{"formula": "F diffusion along the Σ9 (114)[1-10] symmetric tilt grain boundary in bcc Mo", "xc": "DFT (PBEsol)", "remark": "the same calculation in r2SCAN missed its lab check", "Em(F_i) along [1-10] [eV]": 0.77, "Em(F_i) along [22-1] [eV]": 3.04}
{"formula": "F diffusion along the Σ5 (001) twist grain boundary in bcc W", "xc": "RPBE", "remark": "the same calculation in r2SCAN missed its lab check", "Em(F_i) along [310] [eV]": 0.78, "Em(F_i) along [-130] [eV]": 0.78}